Computed values

According to r2SCAN, CeOs4B4 (P4_2/nmc) has a bulk modulus of 292 GPa.
According to PBE, Nd3Ta2N6 (I4/mmm) has a bulk modulus of 169 GPa.
According to r2SCAN+U, Be3MnO5 (P31m) has a bulk modulus of 203 GPa.
According to r2SCAN, LaNi3B2 (P6/mmm) has a bulk modulus of 180 GPa.
According to PBE, Cr2TaO6 (P4_2/mnm) has a bulk modulus of 222 GPa.
At the r2SCAN+rVV10 level, CsAgHgSe2 (Cmme) shows a bulk modulus of 29 GPa.
According to PBE, Pd5Ga3 (Pbam) has a bulk modulus of 146 GPa.
At the r2SCAN level, YZnGa (P6_3mc) shows a bulk modulus of 81 GPa.
According to r2SCAN+rVV10, SO3 (Pna2_1) has a bulk modulus of 21 GPa.
According to r2SCAN, TiMoAs2 (Pmc2_1) has a bulk modulus of 143 GPa.
According to r2SCAN+rVV10, GdAg2 (Imma) has a bulk modulus of 77 GPa.
According to r2SCAN, Re4Cu3C (P-6m2) has a bulk modulus of 254 GPa.
At the r2SCAN level, EuRhH2 (P4/mmm) shows a bulk modulus of 94 GPa.
At the r2SCAN level, Li2BeGeO4 (Pc) shows a bulk modulus of 108 GPa.
According to r2SCAN, WReNi2Ir2 (P21/m) has a bulk modulus of 329 GPa.
At the r2SCAN level, ScCo2Si2 (P4/nmm) shows a bulk modulus of 173 GPa.
According to r2SCAN, ScZnAl (Imma) has a bulk modulus of 93 GPa.
At the r2SCAN level, TiP (P6_3/mmc) (spin-paired calculation) shows a bulk modulus of 146 GPa.
At the r2SCAN level, NaSi2N3 (Cmc2_1) shows a bulk modulus of 200 GPa.
According to r2SCAN, NaRuSn4 (I4/mcm) has a bulk modulus of 46 GPa.
At the r2SCAN+rVV10 level, MgCd2S3 (Immm) shows a bulk modulus of 84 GPa.
At the r2SCAN level, ScCoPb (P6_3/mmc) shows a bulk modulus of 85 GPa.
According to r2SCAN, ScMgPd (P-62m) has a bulk modulus of 86 GPa.
According to r2SCAN, NaGaO2 (Fd-3m) has a bulk modulus of 150 GPa.